DFT results

RPBE-D3//r²SCAN+rVV10 predicts that HBr adsorbed on low-cristobalite SiO2(101) with a surface F density of 4.9 nm⁻² (coverage 0.61 per nm², intact) (remark: not checked against measurements) has an E_slab+ads − E_slab − E_ads,free of -0.22 eV.